{"formula": "Mn2CoAl2B2(1 0 0) surface", "sg": "Cmmm, no. 65", "case": "film thickness 7.1 Å", "xc": "HSE12s", "net spin moment [μB per atom]": 1.2}
{"formula": "MnCo5Ga2", "sg": "I4/mmm, no. 139", "xc": "HISS", "density of states within about 0.2 eV of the Fermi energy [states/eV per atom]": 0.343, "spin polarisation in the vicinity of the Fermi level [%]": -34.77, "largest on-site spin moment [Bohr magnetons]": 3.803}